DFT results

## amorphous phase of In-Ga-Zn-O with 5:1:6 cation stoichiometry, In atom (bonded to 5 O; to 6 O without the defect; 2.90 Å from the defect) at interstitial H (charge -1; as a hydroxyl; nearest metals Zn at 2.3 Å, Zn at 2.6 Å, In at 2.7 Å, In at 2.9 Å and In at 2.9 Å)
HSE06 on r²SCAN geometries results
remark: such values missed their lab check, which had only other elements; a learned potential made the glass; it may ionize in a larger cell; metals trap two of the electrons, and in HSE06 such forms are almost never as stable as charge +1; includes a lasting rearrangement of the glass
quadrupole coupling constant C_Q of ¹¹⁵In: -171 MHz